crystal & symmetry & system & theory & remark & specific surface energy [J/m²] \\
\hline
AlB$_5$N$_6$ (100) surface & C2 & 7.9 Å thick & hybrid DFT (HSE06) & - & 2.30 \\
VPtGa (110) surface & I4mm & 7.8 Å thick & DFT (PBEsol) & - & 1.99 \\
Sc$_8$C$_2$O (110) surface & C2/m & 16.8 Å thick & DFT (PBEsol) & - & 1.50 \\
FeCo$_7$ (11$\bar{2}$0) surface & P$\bar{6}$m2 & 4.9 Å thick & DFT (PBEsol) & - & 2.90 \\
YScFe$_2$CGe$_2$ (010) surface & Cm & 3.9 Å thick & hybrid DFT (HSE06) & doubtful: it includes the strain energy of another functional's geometry & 1.99 \\
Ag$_2$HgSnS$_3$Te (010) surface & Cm & 12.3 Å thick & HISS & doubtful: it includes the strain energy of another functional's geometry & 0.28 \\
Mg$_3$RhCu$_2$ (10$\bar{1}$0) surface & P$\bar{3}$m1 & 3.8 Å thick & DFT (r2SCAN) & - & 1.26 \\
ordered BaS$_{0.25}$Se$_{0.75}$ (11$\bar{2}$0) surface & R$\bar{3}$m & 6.9 Å thick & SOGGA & doubtful: it includes the strain energy of another functional's geometry & 0.73 \\
Hf$_5$RhSb$_2$ (101) surface & I4/mcm & 7.3 Å thick & DFT (r2SCAN) & - & 1.61 \\
CoCu3Al4 & P4/mmm & (110) surface, 8.2 Å film & hybrid DFT (HSE06) & doubtful: it includes the strain energy of another functional's geometry & 1.19 \\
Cu$_3$Zn (0001) surface & P6$_3$/mmc & 8.4 Å thick & PET-MAD-S 1.6 (machine-learned potential) & - & 1.46 \\
Sr$_2$Ag$_2$NiO$_2$Se$_2$ (100) surface & I4/mmm & 7.9 Å thick & hybrid DFT (HSE06) & doubtful: it includes the strain energy of another functional's geometry & 0.87 \\